Computed values

Q: What does rev-vdW-DF2 give for parallel-stacked bilayer BN (Ab Bc registry) (biaxial strain of +4%, stacking sequence read from the bottom up, capital letters denote anions) (remark: not checked against measurements)?
A: The electrostatic potential of the top vacuum region relative to the bottom one is 163.2 mV, the interlayer shear mode of rigid layers is 36.8 1/cm, the rigid-layer breathing mode frequency is 85.4 1/cm and the site-averaged interlayer electrostatic potential difference φ_upper − φ_lower is 158.1 mV.

Task: estimate the optB88-vdW on rev-vdW-DF2 geometries result for an ordered monolayer of the phosphonic acid C12H24F3O3P (R-PO(OH)2 → RPO3H* + ½ H2, R = 12,12,12-trifluorododecyl) on bare Ru(0001) substrate (remark: this kind of calculation missed its lab check).
Answer: surface coverage that minimizes the energy per molecule (out of 3.17, 3.97 and 4.54) 3.97 molecules/nm²

Q: What does r2SCAN+rVV10 with HSE06 band edges give for a copper-for-molybdenum substitution (Cu_Mo) in molybdenite (molybdenum disulfide) in P6₃/mmc (chemical potentials referenced to the elemental phases) (remark: not checked against measurements)?
A: The midgap formation energy is 5.78 eV and the defect charge state q (EF at midgap) is -1 e.

Task: estimate the a collision-limit estimate on ωB97M(2)//PBE0-D3(BJ) result for the gas-phase reaction [Ba(NMe2)2]2 → 2 Ba(NMe2)2 (remark: not checked against measurements).
Answer: upper bound on log10(k∞/s⁻¹) at 200 °C -5.5, upper bound on log10(k∞/s⁻¹) at 300 °C -1.2 and upper bound on log10(k∞/s⁻¹) at 400 °C 1.8

Q: What does detailed balance with unit sticking on optB88-vdW//rev-vdW-DF2 give for TiI₃(ads) on Si-terminated TiSi₂(111), C54 phase (remark: the same calculation in rev-vdW-DF2 missed its lab check on binding energies)?
A: The log10 k_des(200 °C) in s⁻¹ is -11.0, the log10 k_des(300 °C) in s⁻¹ is -6.0 and the log10 k_des(400 °C) in s⁻¹ is -2.6.

Q: What does rev-vdW-DF2 give for a pseudomorphic Ir film on W(110) (remark: the same calculation in r2SCAN+rVV10 missed its lab check on wetting)?
A: The energy per atom to add ML 1, referenced to strain-free bulk metal (negative if wetting) is -0.57 eV, the ΔE per atom for adding monolayer 2 from unstrained bulk metal is 0.55 eV, the ΔE per atom for adding monolayer 3 from unstrained bulk metal is 0.27 eV, the energy per unit area to cover the bare substrate with one monolayer taken from the bulk metal is -1.29 J/m², the binding energy per atom of the first monolayer relative to free atoms (positive = bound) is 8.28 eV and the energy per atom to bury the first monolayer beneath the top substrate layer is 0.64 eV.

Task: estimate the CCSD(T)//ωB97X-D3(BJ) result for the gas-phase dissociation Me2NNH2 → (CH3)2NNH + H (parent molecule: 1,1-dimethylhydrazine) (remark: not checked against measurements).
Answer: BDE at 0 K 3.42 eV

Q: What does ωB97M-V/SMD//B3LYP-D4 give for Si–Sn bond oxidation in Si(OH)₃-SnH₃ (SiGeSn cluster model) by aqueous H₂O₂ (3 additional explicit water molecules, 1 M etchant, stepwise oxidation) (remark: this method missed its lab check; the vibrations don't confirm a saddle)?
A: The relative Gibbs energy of TS1 (Si-O formation, 25 °C, separated reactants taken as zero) is 56.4 kJ/mol.

Q: What does HSE06 on r2SCAN geometries give for an O atom (bonded to 3 In and 1 Zn; 3.05 Å from the defect) at interstitial H (charge -1; as H on metal; nearest metals Zn at 1.7 Å, In at 1.9 Å, Ga at 2.4 Å, Zn at 3.2 Å and In at 3.3 Å) in a-InGaZnO (In:Ga:Zn = 3:1:2) (remark: such values missed their lab check; a learned potential made the glass; usually not the lowest form at this charge)?
A: The oxygen-17 quadrupolar coupling C_Q is -1.98 MHz.

Q: What does B2GP-PLYP-D3(BJ)//ωB97X-D3(BJ) give for the gas-phase ion-pair formation e⁻ + GaMe2(SMe) → GaMe(SMe)⁺ + CH3⁻ + e⁻ (remark: not checked against measurements)?
A: The reaction threshold energy from thermochemistry at 0 K is 9.51 eV.

Q: What does DFT (r2SCAN) give for a Ga atom (bonded to 4 O; 3.35 Å from the defect) at an O vacancy holding two H (charge +2; as one H on metal and a hydroxyl; the missing O was bonded to 2 In and 2 Zn; nearest metals Zn at 1.9 Å, Zn at 2.0 Å, In at 2.3 Å, In at 2.7 Å and Ga at 3.5 Å) in amorphous InGaZnO4 of low density (5.24 g/cm³) (remark: not checked against measurements; a learned potential made the glass; without the cell's charged background, about 0.2 eV higher per unit of positive charge; with the core hole its sign may differ)?
A: The initial-state ΔBE(Ga 1s) vs. the Ga mean in the defect-free film is 0.02 eV and the change in the atom's initial-state Ga 1s binding energy on introducing the defect is 0.05 eV.

Task: estimate the transition-state theory on r2SCAN+rVV10 (no better than guessing on published processes) result for the initial uptake of tricarbonyl(cycloheptatriene)molybdenum after the inhibitor (dimethylamino)trimethylsilane (100 Pa; a layer with a one-molecule gap in each cell wherever it stays) on bare Mo(110) versus amorphous Si₃N₄ with surface densities of 4.3 nm⁻² NH₂ and 4.3 nm⁻² NH (at 10 Pa precursor) (remark: this method missed its lab check on sticking probabilities; first steps on ideal surfaces, not a film's selectivity; one patch of a glass that a learned potential made; the slab has a lower form; this approach missed its lab check on selectivity; uptake on Mo(110) may be too high).
Answer: log10 uptake rate on Mo(110) minus log10 uptake rate on Si₃N₄ at 150 °C 13.5, log10 uptake rate on Mo(110) minus log10 uptake rate on Si₃N₄ at 250 °C 12.0 and log10 uptake rate on Mo(110) minus log10 uptake rate on Si₃N₄ at 350 °C 11.0